LAK on r2SCAN geometries predicts that an O atom (bonded to 1 In, 1 Ga and 1 Zn; 1.66 Å from the defect) at interstitial H (charge -1; as a hydroxyl; nearest metals Zn at 2.3 Å, Ga at 2.5 Å, Zn at 2.8 Å, Ga at 2.9 Å and Ga at 3.2 Å) in InGaZnO4 in the amorphous state (remark: such values missed their lab check; a learned potential made the glass; it may ionize in a larger cell; metals trap two of the electrons, and in HSE06 such forms are almost never as stable as charge +1; includes a lasting rearrangement of the glass) has a ¹⁷O quadrupolar coupling constant C_Q of 3.04 MHz.
RPBE-D3//r2SCAN+rVV10 predicts that SiCl2 adsorbed on the α-cristobalite SiO2 (101) surface with 2.4 OSiMe3 nm⁻² and 2.4 OH nm⁻² (coverage 0.61 per nm², reacted: SiCH3Cl2 (with CH3 from the surface, on Si)) (remark: not checked against measurements; one of several forms of this termination; other products may be lower) has a reactive adsorption energy from the gas (negative if exothermic) of -1.69 eV.
ωB97M-V with measured sublimation enthalpies predicts that the reaction RuOF4(g) + 3 CH3OH(g) → Ru(s) + 2 CF2O(g) + CO2(g) + 6 H2(g) (remark: this method missed its lab check) has an enthalpy change of the reaction at 298 K of -3.14 eV.